DFT results

Q: What does GGA-PBEsol give for wurtzite magnesium telluride in P6$_3$mc (uniaxially strained by +1% along [1-100])?
A: The lowest optical phonon frequency at Γ (imaginary shown as negative) is 36.30 1/cm, the average high-frequency dielectric constant is 5.575 and the n$_∞$ (orientational average) is 2.361.

Task: estimate the PET-MAD-S 1.6 (machine-learned potential) result for MoTa$_2$CN$_2$ in Amm2.
Answer: lowest optical phonon frequency at Γ (imaginary shown as negative) 175.9 1/cm

Q: What does SevenNet-0 (machine-learned potential) give for Fe2Co3Ni3 in P-4m2?
A: The lowest optical phonon frequency at Γ (imaginary shown as negative) is 110.6 1/cm.

Task: estimate the DFT-LDA result for B2 cobalt monoaluminide ((001) biaxial strain, ε = +0.5%).
Answer: lowest optical phonon frequency at Γ (imaginary shown as negative) 341.9 1/cm